Crystal; Space group; Theory; Remark; ΔE_f [eV atom⁻¹]; measured
Ca2O6SnTi; Pmm2; DFT (r2SCAN); -; -2.90; -
TiAgAl2; P4/mmm; LAK; -; -0.21; -
Si2SrZr; Amm2; DFT (r2SCAN); doubtful: it includes the strain energy of another functional's geometry; -0.47; -
Hf4Zn3; P6/mmm; PET-OMat-S (machine-learned potential); -; -0.17; -
GaAlAs2; F-43m; DFT-PBEsol; doubtful: it includes the strain energy of another functional's geometry; -0.36; -
S8Ta4W; P-3m1; DFT-PBE; doubtful: it includes the strain energy of another functional's geometry; -0.92; -
O4RuSrZn; I4mm; MACE-MPA-0 (machine-learned potential); -; -1.51; -
ordered In0.75Ga0.25Se0.75S0.25; P3m1; r²SCAN+D4; doubtful: it includes the strain energy of another functional's geometry; -0.67; -
PbHfO3; Amm2; DFT-PBEsol; doubtful: it includes the strain energy of another functional's geometry; -2.69; -
Pb3Si4Ge7; Cm; revTPSS; doubtful: it includes the strain energy of another functional's geometry; 0.23; -
AuCuSn2; R3; PET-OMAD-S (machine-learned potential); -; -0.13; -
Ru2Co3Ni3; P-4m2; DFT-PBEsol; -; 0.15; -
hexagonal iron telluride; P6_3/mmc; DFT-PBE; -; 0.05; -
molybdenum mononitride; P6_3/mmc; DFT-PBE; doubtful: it includes the strain energy of another functional's geometry; -0.43; MoN (phase not stated): formation enthalpy -70 kJ/mol
CSiZr2; Pmmn; DFT (r2SCAN); -; -0.76; -
Sc3InYN5; I4mm; DFT (LDA); doubtful: it includes the strain energy of another functional's geometry; -1.81; -
Y3Al2InN6; P31m; PET-OMat-S (machine-learned potential); -; -1.13; -
Mo3ReS6Se2; Cm; DFT (LDA); doubtful: it includes the strain energy of another functional's geometry; -0.91; -
BP2Sb; P3m1; DFT (LDA); doubtful: it includes the strain energy of another functional's geometry; 0.24; -
cassiterite (tin dioxide); -; r²SCAN+D3(BJ); doubtful: it includes the strain energy of another functional's geometry; -1.99; formation enthalpy -580.7 kJ/mol (tetragonal, 298 K)
GaInAsSb; R3m; PW91; -; -0.22; -
ordered In0.125Ga0.625Al0.25Te; P3m1; DFT (LDA); doubtful: it includes the strain energy of another functional's geometry; -0.30; -
La2Fe2AlSn; Pnma; DFT-PBE; -; -0.21; -
Br6PbTi; P312; SevenNet-l3i5+D3(BJ) (machine-learned potential); -; -1.27; -